With r²SCAN, we obtain for lanthanum on the calcium site paired with a vacancy on the calcium sublattice in fluorite CaF2 (defect charge of -1) an atoms-in-molecules (AIM) charge of one fluorine atom 1.5 Å from the defect's center of -0.81 e, an atoms-in-molecules (AIM) charge of one fluorine atom 1.6 Å from the defect's center of -0.81 e, an average net Bader charge of 4 fluorine atoms at a distance of 3.1 Å from the defect centre of -0.83 e, an average net Bader charge of 4 fluorine atoms at a distance of 3.2 Å from the defect centre of -0.83 e, an average net Bader charge of 2 fluorine atoms at a distance of 4.1 Å from the defect centre of -0.84 e and an average net Bader charge of 2 fluorine atoms at a distance of 4.3 Å from the defect centre of -0.83 e.

Calculations on fluorine on the oxygen site paired with yttrium on the zirconium site in ZrSiO4 (space group I41/amd, tetragonal) (charge 0, atom: F with 1 Si at 1.66 Å, 1 Y at 2.33 Å and 1 Zr at 2.49 Å, part of the defect) with r²SCAN yield a net Bader charge on F in the ground state of -0.87 e.